First-principles data

NiCu4Al5 in Cm; PBE; minimum nearest-neighbour distance: 2.350 Å
As1 Cl1 Cu1 Ga1 in #9; PBE; minimum nearest-neighbour distance: 2.318 Å
Cd1 Mg1 O3 Zn1 in #11; r²SCAN; minimum nearest-neighbour distance: 2.085 Å
As1 Fe1 S1 in #14; PBEsol; minimum nearest-neighbour distance: 2.159 Å
Pd1 Pt1 Si2 in #11; PBE; minimum nearest-neighbour distance: 2.445 Å
Mg1 O2 Zn1 in #12; r²SCAN; minimum nearest-neighbour distance: 2.100 Å
PdNiSi2 in P21; PBEsol; minimum nearest-neighbour distance: 2.395 Å
bcc Fe, (111) surface plane, 8.9 Å film; PBEsol (remark: doubtful); minimum nearest-neighbour distance: 2.299 Å
Al1 Ga1 In2 P4 in #8; PBEsol; minimum nearest-neighbour distance: 2.359 Å
C1 Hf3 N2 in #12; PBE; minimum nearest-neighbour distance: 2.246 Å
Co1 Ni4 Si10 in #12; PBE; minimum nearest-neighbour distance: 2.315 Å
Cd1 Ni1 Pt2 in #12; LDA; minimum nearest-neighbour distance: 2.630 Å
thortveitite-type Mg2As2O7 in C2/m; PBE; minimum nearest-neighbour distance: 1.707 Å
N2 Sc1 Y1 in #12; PBE; minimum nearest-neighbour distance: 2.265 Å
CdHg4ZnSe6 in Cm; PBEsol; minimum nearest-neighbour distance: 2.461 Å
TaV in P21/m; PBE; minimum nearest-neighbour distance: 2.667 Å
Hf1 O4 Zr1 in #14; PBEsol; minimum nearest-neighbour distance: 2.081 Å
moganite (SiO2); r²SCAN; minimum nearest-neighbour distance: 1.611 Å
Ag1 Au3 in #12; PBEsol; minimum nearest-neighbour distance: 2.867 Å
C1 N1 Zr2 in #12; PBE; minimum nearest-neighbour distance: 2.309 Å
WMoGe2Si2 in C2/m; PBE; minimum nearest-neighbour distance: 2.644 Å
wolframite-type ScTaO4 in #13; PBE; minimum nearest-neighbour distance: 1.908 Å
Ge2 Si2 Ti1 Zr1 in #5; PBEsol; minimum nearest-neighbour distance: 2.608 Å
Ni2GeSi in P21/m; PBEsol; minimum nearest-neighbour distance: 2.263 Å
In1 N3 Sc1 Y1 in #12; r²SCAN; minimum nearest-neighbour distance: 2.249 Å
β-PtI2 in #14; PBEsol; minimum nearest-neighbour distance: 2.589 Å
Cu1 Ga1 Se1 Te1 in #9; PBEsol; minimum nearest-neighbour distance: 2.393 Å
clinoenstatite-type MgGeO3; PBEsol; minimum nearest-neighbour distance: 1.731 Å
Bi1 In2 Sb1 in #11; PBEsol; minimum nearest-neighbour distance: 3.017 Å
Ge1 O4 Si1 in #4; PBE; minimum nearest-neighbour distance: 1.615 Å
ZrTiO4 in Pc; PBE; minimum nearest-neighbour distance: 1.840 Å
Al1 B1 N2 in #8; PBE; minimum nearest-neighbour distance: 1.493 Å